Calculated properties

HISS + transition-state theory with r²SCAN prefactors gives H_i in a-In-Ti-O (In:Ti = 5:1) (155-atom supercell, sample 5) (remark: a learned potential made the glass; the activation energy is too high, to judge by measurements on In-Ga-Zn oxides) an Arrhenius E_a of defect diffusivity D, charge +1, 100–400 °C of 1.31 eV and a base-10 logarithm of the diffusivity prefactor D_0 in cm²/s in the +1 charge state, 100–400 °C of -0.8.

PBEsol on r²SCAN+rVV10 geometries predicts that the TiN/o-ZrO₂/TiN stack in short circuit ((001)-oriented Pca2_1 film, Ti-terminated (111) electrodes) (8 cation planes thick, rock-salt TiN strained to fit the film, abrupt single-domain model, polarization counted from cubic fluorite, with 1/2 H added for each outermost cation at its top interface, polarized away from the top interface) (remark: not checked against measurements; includes any change in the interface's reconstruction) has an interface hydrogenation energy with respect to the stoichiometric interface and H₂ at 0 K, with no corrections applied of -0.76 eV per H added.

r²SCAN+rVV10//rev-vdW-DF2 gives Cl elimination from adsorbed cyclo[CH(SiCl)CHCHCHCH] to adsorbed cyclo[CH(Si)CHCHCHCH] plus adsorbed Cl on the Si-terminated Mo₅Si₃(110) surface (remark: the same calculation in rev-vdW-DF2 missed its lab check) a forward activation barrier from the adsorbed reactant of 1.01 eV.

harmonic transition-state theory on optB88-vdW//rev-vdW-DF2 gives the reaction SiH3CH3* → CH3* + SiH3* on Si-terminated PtSi(011) (axes b < a < c) precovered with 4.4 PF3 per nm² (slab area 1.58 × 10⁻¹⁴ cm² per cell) (remark: the same calculation in rev-vdW-DF2 missed its lab check on clean surfaces' barriers; the layer rearranges into a lower form than its reference; counts from the reactant's rearranged layer; the search may have missed a lower arrangement of the layer) a log10 of the forward rate coefficient in s⁻¹ at 200 °C of -3.8, a log10 of the forward rate coefficient in s⁻¹ at 300 °C of -1.3 and a log10 of the forward rate coefficient in s⁻¹ at 400 °C of 0.4.

r²SCAN+rVV10 with HSE06 band edges gives Si_Mg in ZnMgSe₂ in P4̄m2, no. 115 (ordered alloy, at the chemical-potential limit that minimizes the defect formation energy, μ_Si = 0 eV and μ_Mg = -2.1 eV referenced to the elements) (remark: not checked against measurements) a charge-state +2 formation energy (E_F at the VB maximum) of -1.86 eV, a charge-state +1 formation energy (E_F at the VB maximum) of 0.15 eV, a charge-state 0 formation energy (E_F at the VB maximum) of 2.08 eV, a charge-state -1 formation energy (E_F at the VB maximum) of 5.32 eV, a charge-state -2 formation energy (E_F at the VB maximum) of 8.77 eV and a formation energy (E_F = E_g/2) of 1.09 eV.

r²SCAN on HSE06 geometries predicts that Li_Ga-O_N in wurtzite GaN (charge 0, spin 1/2, about Cs symmetry, nucleus: Ga with 4 N at 1.92 to 1.96 Å, 1.94 Å from the atom with the most spin, mean of 2 alike) has a ⁶⁹Ga nuclear quadrupole coupling eQV_zz/h of 14.6 MHz and a net unpaired spin inside the atomic Voronoi polyhedron of -0.007 electrons.

ωB97M-V/SMD//B3LYP-D4 predicts that the aqueous cleavage of the Si-Ge bond of Si(GeH3)3-GeH3 (a cluster model of SiGe) by F⁻ with NH4⁺ (3 further explicit waters, etchant at 1 mol/L, its parts already together, associative path) (remark: this method missed its lab check; ωB97M-V's barriers for Ge and SiGe are far above those from measured etch rates) has a Δ‡G at 25 °C (greatest increase from the reactants or any preceding local minimum) of 120.5 kJ/mol and a log10 of the reaction rate per bond in 1/s from the Eyring equation at 25 °C with the preassociated etchant complex at 1 M of -8.3.

r²SCAN+rVV10 predicts that tetragonal P42/nmc HfO₂ with Al and Mo substituting 12.5% and 6.25% of the cations, respectively (fully relaxed, single Hf₂₆Al₄Mo₂O₆₄ SQS) (remark: not checked against measurements; the tetragonal cell is distorted, and is tetragonal only on average) has a shortest pseudocubic lattice parameter of 5.002 Å, an intermediate axis length of the pseudocubic unit cell of 5.026 Å and a long-axis lattice parameter of the pseudocubic cell of 5.196 Å.

dielectric-dependent range-separated hybrid r²SCAN predicts that CH_Se substitutional complex in monolayer 1T-ZrSe₂ without substrate has a q at E_F = E_VBM + E_g/2 of -1 e, a q_max (stable charge states) of 1 e and a minimum stable charge state of -1 e.

HSE06 hybrid DFT gives an O vacancy defect near the interface of an amorphous SiO₂ film with a β-Ga₂O₃(2̄01) substrate (0.4 Å into the amorphous SiO2 from interface 1, total charge 0, reaction: the O vacancy + H2 → 2 H on its cations) (remark: one path at one site in one model; not checked against measurements) a forward reaction barrier of 0.34 eV, a backward barrier of 2.95 eV and a reaction energy ΔE_r (E_FS − E_IS) of -2.61 eV.

DFT (PBEsol) gives the band of the bend of GeH bonded to three Si (2 modes per cell) at the reacting site before the step Br* + H* → HBr(g) (at neighbouring atoms of two dimers in one row (Ge-Br and Ge-H)) on otherwise H-terminated Si(001)-2×1 (computational cell 2.4 nm² in area) a harmonic freq. (intensity-weighted avg.) of 535 cm⁻¹.

RPBE predicts that F diffusion along the Σ5 (001) twist grain boundary in bcc W (remark: the same calculation in r2SCAN missed its lab check) has an E_seg relative to the most stable bulk W site (negative = bound) of -2.77 eV.

r²SCAN on r²SCAN+rVV10 geometries predicts that intact adsorbed Ru(EtCp)2 on H-covered Ru(0001) (θ = 1 ML, fcc sites) (surface coverage 0.99 nm⁻²) has a Φ (with adsorbate) of 4.58 eV.

PBEsol on r²SCAN geometries predicts that Ti substituting for Ru in amorphous Ru₅₀Ti₅₀ (averaged over sites) (remark: the same calculation in r2SCAN missed its lab check; a learned potential made the glass; only 2 sites gave a value; sites were chosen for an easy hop of the host's atom) has an excess activation energy of vacancy-mediated hopping over Ru's own (hop barrier difference less vacancy binding) of 0.21 eV.

ωB97M-V on a saddle from the learned potential OrbMol-v2 gives the gas-phase oxidative addition Ir(EtCp)(CO) + CH4 → IrH(EtCp)(CH3)(CO) (remark: not checked against measurements; DFT didn't confirm this saddle; strong spin-orbit coupling is left out) an electronic energy of the transition structure in step 2 of the 2-step singlet mechanism referenced to the isolated reactants of -64.9 kJ/mol.

ωB97M-V/SMD//B3LYP-D4 gives the aqueous oxidation of the Si-C bond in SiF₃-CH₂SiH₃, a cluster model of SiC or SiCO, by the HO₂⁻ anion (with 3 extra water molecules treated explicitly, 1 mol L⁻¹ etchant, oxidation via a multistep mechanism) (remark: this method missed its lab check; probably too high, as this functional overestimates saddles with a long O-O bond) a Gibbs free energy barrier at 25 °C (largest rise from the reactants or any preceding minimum, including off-path minima) of 131.5 kJ/mol, a log10 of the reaction rate per bond in 1/s from the Eyring equation at 25 °C with 1 M etchant of -10.2 and a log_10 of the per-bond second-order Eyring rate constant (M⁻¹ s⁻¹) at 25 °C in the dilute limit of -1.5.

PBEsol on r²SCAN geometries predicts that Ta on Hf's site in amorphous Hf41Si11N48 (mean over sites) (remark: not checked against measurements; a learned potential made the glass; sites were chosen for an easy hop of the host's atom) has a dopant–vacancy pair binding energy, adjacent Hf vacancy, positive if attractive of -0.09 eV.

r2SCAN meta-GGA predicts that polar orthorhombic (Pca21) Hf0.5Zr0.5O2 with Sc on 12.5% of the cation sites and Mo on 6.25% of the cation sites (stress-free, one quasi-random Hf13Zr13Sc4Mo2O64 cell, single domain, axis 1 the long one and 3 along the polarization as counted from fluorite) (remark: not checked against measurements) has a piezoelectric stress coefficient e33 of -1.80 C/m², a piezoelectric stress coefficient e31 of -2.84 C/m², a piezoelectric stress coefficient e32 of -1.99 C/m², a piezoelectric stress coefficient e15 of -0.50 C/m² and a piezoelectric stress coefficient e24 of 0.57 C/m².

HSE06-D3(BJ)//r²SCAN+rVV10 gives the reaction AsH3(g) → AsH2* + H* (dissociative adsorption; AsH2 goes to the Al atom and H to the N atom) at two bonded surface atoms (bare Al and bare N) on bare (101̄0) face of AlN (simulation box cross-sectional area: 1.23 nm2) (remark: r2SCAN+rVV10 missed its lab check on barriers) a forward barrier from the adsorbed state of 0.85 eV, a relative energy of the TS (separated reactants = 0) of -0.30 eV and a reverse activation barrier E_a,r of 2.17 eV.

BEEF-vdW + harmonic transition-state theory on rescaled rev-vdW-DF2 geometries and vibrations predicts that inward diffusion of Cl at the C49-TiSi₂(021) surface terminated by Si (axes a < c < b, 1.2 Cl atoms/nm², from its most stable site on the surface to that up to 2.37 Å deep) (remark: not checked against measurements; the real surface would probably be partly covered by its own adatoms; the saddle leads to a state with a displaced host atom) has a log₁₀(k/s⁻¹) at 200 °C of -61.3, a log₁₀(k/s⁻¹) at 300 °C of -48.5 and a log₁₀(k/s⁻¹) at 400 °C of -39.5.

RPBE//rev-vdW-DF2 gives the reaction 13 ZrSi2(s) + Zr(CH3)2Cp2(g) → 14 ZrSi(s) + 12 SiC(s) + 8 H2(g) (remark: this method missed its lab check, putting depositions too far uphill) a ZPE-uncorrected reaction energy (electronic energies only) of -2.51 eV, a reaction free energy at 200 °C with each gas at 1 bar of -6.88 eV, a reaction free energy at 300 °C with each gas at 1 bar of -7.46 eV and a reaction free energy at 400 °C with each gas at 1 bar of -8.04 eV.

RPBE//r²SCAN+rVV10 gives the etch reaction PbF2(s) + HCl(g) → PbFCl(g) + HF(g) of solid PbF₂ in Fm-3m (remark: only r2SCAN+rVV10 has a lab check's verdict) an overall reaction energy per removed atom of 1.04 eV.

DFT (PBEsol) predicts that Ga-doped monoclinic ZrO₂ (P21/c) with Ga on 6.25% of cation sites and charge-compensating vacancies on 1.56% of O sites (+1% biaxial strain relative to the polar phase's (111) plane, lowest-energy orientation for this phase, one Zr₃₀Ga₂O₆₃ SQS cell) (remark: not checked against measurements) has an energy relative to the polar orthorhombic Pca2_1 film of 27.9 meV per formula unit.

LAK on r²SCAN geometries gives an O atom (bonded to 1 Ga and 2 Zn; to 1 Ga and 3 Zn without the defect; 1.75 Å from the defect) at interstitial H (charge +1; as a hydroxyl; nearest metals Zn at 2.3 Å, Ga at 2.4 Å, Zn at 2.5 Å, Ga at 2.6 Å and Zn at 3.1 Å) in amorphous InGaZnO_x (In/Ga/Zn molar ratio 1/1/4) (remark: such values missed their lab check; a learned potential made the glass; includes a lasting rearrangement of the glass) an oxygen-17 quadrupolar coupling C_Q of 3.60 MHz.

rev-vdW-DF2 gives a single Os atom on pristine α-Al₂O₃(0001) (remark: the same calculation in r2SCAN+rVV10 missed its lab check on barriers) an E_a for hopping along the fast-diffusion direction of 0.431 eV.

r²SCAN molecular dynamics predicts that the O primary knock-on atom (PKA) in ZnGaInO₄ (layered, Ga/Zn ordered, cell edges b < a < c, bound to 1 Ga and 3 In, 182 atoms in the cell, 0 K, PKA direction some 3° off [1̄00] (28° from the nearest bond direction), aimed 1.1 Å wide of the In atom 2.0 Å ahead, one 22.6 eV recoil trajectory) (remark: may be off, as a trajectory didn't conserve energy well) has an instantaneous KE of the primary recoil (t = 27.87 fs) of 1.29 eV, an instantaneous KE of the primary recoil (t = 41.47 fs) of 0.59 eV, an instantaneous KE of the primary recoil (t = 61.81 fs) of 0.08 eV, an instantaneous KE of the primary recoil (t = 94.44 fs) of 0.19 eV, an instantaneous KE of the primary recoil (t = 140.98 fs) of 0.39 eV and an instantaneous KE of the primary recoil (t = 210.35 fs) of 0.03 eV.

RPBE on r²SCAN geometries gives Ti interstitial in a-Ni₅₀Ta₅₀ (atom relaxed after insertion at the largest voids, unweighted mean over sites) (remark: not checked against measurements; a learned potential made the glass) an E_sol (ref. bulk Ti) of 0.23 eV and a solution energy at the transition state of the lowest-barrier hop (bulk Ti reference) of 1.63 eV.

r2SCAN meta-GGA gives silicon dangling bond with two Si neighbors and one O neighbor, near the interface between Si(001) and HfSiO₄ (0.6 Å into the Si from interface 2, the lower (001) face of Si against HfSiO4, total charge -1, reaction: Si-H + H in a bond of the channel → bare Si + H2) (remark: one path at one site in one model; the bonds that change differ from those named; the same calculation in HSE06 missed its lab check) a forward reaction barrier of 1.19 eV, a backward barrier of 0.41 eV and a reaction energy ΔE_r (E_FS − E_IS) of 0.78 eV.

PBEsol ΔSCF on r²SCAN+rVV10 geometries gives a Ti atom (in Cl3Ti; bonded to 3 Cl, and to As of the surface) of the adsorbed product of the step TiCl4 → TiCl3* + Cl* on clean InAs(110) slab (surface coverage 0.64 nm⁻²) (remark: its lab check passed, but had no case like this; its calibration, in a metal, may not carry over; the product may have lower forms; less sure, as electrons probably drifted into a level that the hole pulls down; less sure for a transition metal in a compound) a Ti 2p3/2 BE (vs. E_vac of the adsorbate-free surface, one-point calibration to experiment) of 460.75 eV.

rev-vdW-DF2 gives gaseous Ho2C30H54O12 in the saturated vapor over solid Ho(O2CtBu)3 (chain structure, space group P63/m, an ordered model of a disordered crystal) (remark: this method missed its lab check on differences between like compounds; melting and decomposition are ignored; this method overstates metal-organics' vapor pressures, on average over tenfold; the volume may be wrong, to judge by measurements; a very soft mode may overstate the entropy and pressure; this functional's sublimation energies depend on the pseudopotentials) a mole fraction at the temperature giving a vapor pressure of 1 Torr of 0.047.

r²SCAN+rVV10//rev-vdW-DF2 predicts that the Si₃H₈* → SiH₃SiH₂SiH₂* + H* step on a NiSi(111) slab with Ni/Si termination and 1.9 acac per nm² already adsorbed (1.54 nm² cell, acac: acetylacetonate) (remark: not checked against measurements; an adsorbed state may be short-lived) has a reaction energy E_rxn, non-interacting separate adsorbates of -1.40 eV.

DD-PBE0 on HSE06 geometries gives Ca_Zr in monoclinic ZrO₂ in P2₁/c, no. 14 (charge -1, spin 1/2, about C1 symmetry, nucleus: Ca with 7 O at 2.21 to 2.42 Å, part of the defect, 2.28 Å from the atom with the most spin) (remark: this charge is never the stable one) a C_Q(⁴³Ca) of -1.55 MHz and a net unpaired spin inside the atomic Voronoi polyhedron of -0.003 electrons.